When LaY2ScS6 in R3 is calculated with r2SCAN+rVV10, the upper limit of the energy barrier to polarisation reversal is 184 meV/atom, the polar well depth ΔE per atom (upper bound) is 184 meV/atom, the upper limit on the intrinsic ferroelectric switching field E_sw is 33.8 MV/cm and the nonpolar reference energy per atom above the polar state is 184 meV/atom. When rutile PtO2 in P42/mnm is calculated with r2SCAN with spin–orbit coupling (remark: The undoped crystal's own electrons and holes change the coefficient by 10 μV/K or more up to 10²¹ per cm³ at 300 K, up to 10²¹ at 600 K and up to 10²¹ at 900 K, and the second set's often at heavier doping and lower temperature too. Those values, of which some even have their sign reversed, hang on the overlap, and on giving electrons and holes the same relaxation time. r2SCAN can close a real gap. HSE06 gives these bands a gap of 0.74 eV), the S (undoped, τ ∝ 1/DOS, 300 K) is 10 μV/K, the S (undoped, τ ∝ 1/DOS, 600 K) is -23 μV/K and the S (undoped, τ ∝ 1/DOS, 900 K) is -61 μV/K. When BeF2 in P6_222 is calculated with HSE06, the ε_∞ is 1.69, the refractive index n is 1.30, the birefringence Δn is 0.002, the reflectance R (hν < E_g) is 0.017 and the electronic dipole polarizability is 1.63 Å³ per formula unit. Experimentally, BeF2 (amorphous, glass) has a refractive index of 1.27 (at 589 nm). When mobile electrons in CaSc2O4 in Pnma is calculated with r2SCAN with spin–orbit coupling, the Seebeck coefficient (1e+18 cm⁻³ doping, 600 K) is -603 μV/K, the Seebeck coefficient (1e+19 cm⁻³ doping, 600 K) is -406 μV/K, the Seebeck coefficient (1e+20 cm⁻³ doping, 600 K) is -215 μV/K and the Seebeck coefficient (1e+21 cm⁻³ doping, 600 K) is -67 μV/K. We ran r2SCAN on BaMgO2 in Cmcm (at 600 K) and found that its lattice thermal conductivity κ_L is 3.2 W/mK, its k_L (no isotope scattering) is 3.3 W/mK, its κ_lat (grain size 100 nm) is 2.8 W/mK, its lattice contribution to the thermal diffusivity is 1.3 mm²/s, its isochoric volumetric heat capacity is 2.50 MJ/(m³ K) and its heat-capacity-weighted mean anharmonic linewidth relative to frequency (%) is 5.3. When holes in Ag3Sc3TiS8 in R-3m is calculated with HSE06 with spin–orbit coupling, the maximum PF/τ at 300 K is 27 ×10¹⁰ W/(m K² s), the maximum PF/τ at 600 K is 62 ×10¹⁰ W/(m K² s) and the maximum PF/τ at 900 K is 87 ×10¹⁰ W/(m K² s). When TlC3H2S in P-1 is calculated with HSE06, the ε_∞ is 5.26, the refractive index n is 2.29, the birefringence Δn is 0.271, the reflectance R (hν < E_g) is 0.154 and the electronic dipole polarizability is 14.6 Å³ per formula unit. We ran r2SCAN+rVV10 on CsDyS2 in R-3m (at 600 K) and found that its frequency at 50% cumulative lattice thermal conductivity is 48 cm⁻¹ and its frequency at 90% cumulative lattice thermal conductivity is 109 cm⁻¹.